Formula & Symmetry & Case & Functional & Remark & Hole conductivity effective mass (directional harmonic mean) [m_0] \\
\hline
Cu2CdGeSeS3 & P1 & - & r2SCAN meta-GGA & - & 0.333 \\
YSc$_{3}$In$_{2}$N$_{6}$ & #38 & -2.4% equibiaxial strain in (001) & DFT (PBEsol) & doubtful: two programs disagree under PBEsol & 0.497 \\
C14H12O8S4 & P-1 & - & rVV10 & - & 2.093 \\
Ba$_{2}$BiNbO$_{6}$ & #146 & - & r²SCAN+rVV10 & - & 2.000 \\
PbHg2S3 & P3m1 & on the lattice of PbCd2S3 & DFT (PBEsol) & doubtful & 0.662 \\
CsInMo$_{2}$O$_{8}$ & #164 & uniaxial strain ∥ [11-20]: -2.4% & DFT (PBEsol) & doubtful & 3.235 \\
C$_{8}$H$_{32}$B$_{6}$CrO$_{2}$ & #14 & external pressure of 6 GPa & rVV10 & not the ground state; doubtful: the run may have ended in a false, metastable or unconverged electronic or spin state & 7.629 \\
Ca5B3O9F & Cm & - & vdW-DF & doubtful & 3.040 \\
CAl$_{4}$I$_{6}$O & #160 & - & DFT-LDA & - & 0.851 \\
ilmenite LiNbO$_{3}$ & - & uniaxial strain ∥ [1-100]: +0.75% & DFT (PBEsol) & doubtful & 1.713 \\
SrGeS$_{2}$O$_{8}$ & #166 & - & DFT (PBEsol) & - & 1.619 \\
Mg6SSeTe4 & P3m1 & sheared by +1.12% between the [0001] and [11-20] axes & mBEEF & - & 0.659 \\